First-principles data

TiNb2 [Cmcm], (001) surface, 11.9 Å film by DFT (PBEsol) => work function 4.61 eV
ZnHg₃Cd₄S₈ [#6], Vac_{S}⁰ (site 7 of 8), relative to the pure elements, supercell of 32 atoms by DFT-LDA (remark: doubtful: it includes the strain energy of another functional's geometry) => formation energy 3.25 eV
K2ScTlI6 [R3], neutral Tl-on-I antisite (site 1 of 2), 30-atom cell by HSE06 hybrid DFT => theoretical widest gap near the Fermi level 2.122 eV, theoretical gap between filled and empty levels 0.000 eV, net spin moment of the cell 0.000 μB, largest spin moment on one atom 0.204 μB
TaW6Mo [Cmmm] by DFT (PBEsol) => density of states within about 0.4 eV of the Fermi level 0.416 states/eV per atom
ZnCd₃STe₃ [#38] by Stillinger-Weber (force field) => shear modulus (Hill average) 22.20 GPa, Young's modulus (Hill average) 58.05 GPa, Poisson's ratio (Hill average) 0.307, longitudinal speed of sound in a polycrystal 3.751 km/s, transverse speed of sound in a polycrystal 1.978 km/s, elastic Debye temperature 212.1 K
SnSSe [P63mc], In substituting for Sn, 1 in 8 by DFT-LDA (remark: doubtful: it includes the strain energy of another functional's geometry) => substitution energy 0.45 eV
ScSb₅Se₃Te₆ [#8], nanosheet, 2-layer by HSE06+D3 => cleavage energy 0.28 J/m²
YMg₅Ca₂ [#139], (100) facet, 10.7-Å-thick slab by HSE06 hybrid DFT => work function 3.32 eV
Sc₅Ge₂Te₂ [#64], Vac_{Te}⁰, 36-atom supercell by r2SCAN+D3(BJ) => density of states within about 0.4 eV of the Fermi level 0.848 states/eV per atom
VTi₄N₄ [#87], Nb_{V}, site fraction 1/4 by MACE-MPA-0 (machine-learned potential) => substitution energy 0.00 eV
InAg₂, (101)-oriented slab, t_film ≈ 8 Å, surface ∥ parent {610}_cubic, outermost In → Bi by BEEF-vdW => work function 4.32 eV
AlNiHf [#189] by DFT (PBEsol) => density of states within about 0.4 eV of the Fermi level 0.485 states/eV per atom
PdCo₈ [#139], Ru_{Co} (next to 10 Co and 2 Pd), site fraction 1/24 by DFT (PBEsol) => lattice constant a 7.500 Å, lattice constant c 3.548 Å, mean distance from the doped site to its 12 nearest neighbours 2.535 Å, change in volume per atom 1.310 %
Ir₃Cr [#221], (111) facet, 8.7-Å-thick slab by BLYP (remark: doubtful: it includes the strain energy of another functional's geometry) => surface energy 1.99 J/m²
Sn₄AuCo₂ [#166], (0001) facet, 9.0-Å-thick slab by r2SCAN meta-GGA => mean distance to the nearest neighbour 2.599 Å, distance between the film's outermost nuclei 7.149 Å, shortest distance between two atoms 2.573 Å
YMg₅ [#155], (101̄0) facet, 8.0-Å-thick slab by vdW-DF-C09 => density of states within about 0.2 eV of the Fermi level 0.777 states/eV per atom